When vacancy-assisted silicon migration in molybdenum monocarbide (MoC) [P6̄m2, No. 187] (on C's site, paired with a vacancy of C) is calculated with r2SCAN meta-GGA, the Bader charge of Si (at the transition state) is 0.16 e, the magnetic moment of Si (at the transition state) is 0 μB, the relaxation volume (at the transition state) is 11.2 Å³, the shortest Si-Mo distance (at the transition state) is 2.31 Å and the shortest Si-C distance (at the transition state) is 2.85 Å.
When the reaction NMe2* → NMe* + CH3* (ligand's decomposition on a metal; following HNMe2 → NMe2* + H) on bare Rh(111) surface (0.99 nm² cell) is calculated with transition-state theory on RPBE//r²SCAN+rVV10 (remark: not checked against measurements; its electronic state is in doubt; r2SCAN+rVV10's magnetism here may be an artefact), the log10 of the rate constant of crossing the barrier in s⁻¹ (100 °C) is -7.2, the log10 of the rate constant of crossing the barrier in s⁻¹ (200 °C) is -2.8, the log10 of the rate constant of crossing the barrier in s⁻¹ (300 °C) is 0.0 and the log10 of the rate constant of crossing the barrier in s⁻¹ (400 °C) is 2.0.
We ran r2SCAN meta-GGA on an In atom (bonded to 5 O and 1 H; to 5 O without the defect; 2.09 Å from the defect) at interstitial H (charge -1; as H on metal; nearest metals Ga at 1.6 Å, In at 2.1 Å, Ga at 3.0 Å, Ga at 3.1 Å and Ga at 3.4 Å) in a-InGaO (In:Ga = 2:1) (remark: such values missed their lab check, which had only other elements; a learned potential made the glass; usually not the lowest form at this charge) and found that its quadrupole coupling C_Q of ¹¹⁵In is -224 MHz and its field-gradient asymmetry η is 0.86.
When the proton dissociation step [Au(CH₃N₅)(OH)(H₂O)₂]^2+ <=> [Au(CH₃N₅)(OH)₂(H₂O)]^+ + H^+ in water (ligand, in any protonation state: 5-aminotetrazolate) is calculated with LC-ωPBE-D3(BJ)/SMD//B3LYP-D4 with no outer waters and a literature proton hydration energy (remark: the same calculation in ωB97M-V/SMD missed its lab check; the method's mean absolute error on like measurements is 4.1 log units), the pKa at 25 °C is -6.9.
We ran LC-ωPBE-D3(BJ)/SMD//B3LYP-D4 on the wet chemical oxidation of the Ga-P bond in GaP (cluster model Ga(OH)₂(H₂O)-PH₂) by aqueous Cl₂ (3 further explicit waters, etchant at 1 mol/L, multistep oxidation) (remark: this method missed its lab check; the change with temperature is unreliable; rough, as its top isn't a saddle; the metal has fewer neighbors than in many solids, so may react far more easily than its film; the metal may hold too few waters; ωB97M-V's barriers on metals are below measured ones) and found that its log10 of the Eyring rate per bond in s⁻¹ (80 °C, 1 mol/L of etchant) is 11.9.
When an O atom (bonded to 1 Zn at 2.03 Å and 2 In at 2.09 to 2.10 Å; 2.6 Å from the defect's centre; 3.1 Å into the amorphous InGaZnO4 from the interface) at a Ga vacancy with added H (charge 0; 1.3 Å into the amorphous InGaZnO4 from the interface) in a stack of a-SiO₂/a-InGaZnO₄ stack (model 2) is calculated with HSE06 ΔSCF (remark: atoms' shifts narrowly missed their lab check; one small model of the interface; includes a wider rearrangement of the stack; atoms move off their sites), the core-level O 1s binding-energy shift (relative to the same atom without the defect) is -0.30 eV.
When the reaction Ni(dmap)2* → Ni(CH3N(CH3)CH2C(CH3)O)(dmap)* + H* on Ni/Si-terminated NiSi(111) precovered with 2.6 Si per nm² (1.54 nm² cell, dmap: 1-dimethylamino-2-propoxide) is calculated with RPBE//rev-vdW-DF2 (remark: the barrier may be too high, as the path starts above the reactants' lowest state), the activation barrier from the adsorbed reactant is 0.98 eV and the energy of the transition state relative to the gas-phase reactant is 0.68 eV.
We ran r²SCAN+rVV10//rev-vdW-DF2 on the reaction AlH2(N(CH3)2)* → AlH2* + N(CH3)2* on Al/Ru-terminated RuAl(110) (remark: this method puts whole depositions too far uphill; the slab's lower magnetic state isn't used) and found that its reaction energy (each species adsorbed separately) is 0.97 eV.
We ran RPBE at r²SCAN's lattice on oxygen on the arsenic site adjacent to magnesium on the gallium site in cubic gallium(III) arsenide (charge 0, Cs symmetry, local vibrational mode: the highest of 4, shared by the defect's Mg and O) and found that its harmonic wavenumber (64-site cell, one k-point) is 482 cm-1.
We ran r2SCAN meta-GGA on yttrium on the cadmium site in sphalerite-type cadmium(II) telluride (charge +1, atom: Cd with 4 Te at 2.82 to 2.89 Å, 4.7 Å from the defect) and found that its Bader charge of Cd (ground state) is 0.60 e and its change in the Bader charge of Cd (from the perfect crystal) is 0.00 e.
We ran HSE06 on r²SCAN geometries on an O atom (bonded to 3 Ga; 3.81 Å from the defect) at an O vacancy (charge 0; the missing O was bonded to 3 Ga; nearest metals Ga at 1.5 Å, Ga at 1.7 Å, Ga at 2.9 Å, Ga at 3.0 Å and Zn at 3.5 Å) in a-GaZnO (Ga:Zn = 5:1) (remark: such values missed their lab check; a learned potential made the glass) and found that its quadrupole coupling C_Q of ¹⁷O is 5.40 MHz.
We ran RPBE//r²SCAN+rVV10 on the reaction 1/2 H2(g) → H(surface) on initially clean Mo(100) after adsorption of 5.1 H atoms per nm² (0.79 nm² cell) (remark: r2SCAN+rVV10 missed its lab check; a rebuilt layer, which a real surface needn't reach; r2SCAN+rVV10's magnetism here may be an artefact) and found that its mean reaction energy (from zero up to this coverage) is -0.55 eV and its mean reaction energy (from 2.5 per nm² up to this coverage) is -0.45 eV.